DFT results

r²SCAN on HSE06 geometries run on rutile SnO₂, C substitutional on O, charge -1, spin 1/2, about C2v symmetry, nucleus: Sn with 6 O at 2.03 to 2.07 Å, 4.85 Å from the atom with the most spin, mean of 4 alike (remark: rough, as it's sensitive to the k-mesh; the isotropic part lacks core polarization) finished: ¹¹⁹Sn isotropic hyperfine parameter = -29.0 MHz, axial component b of the tin-119 hyperfine tensor (A∥ = A_iso + 2b) = -1.68 MHz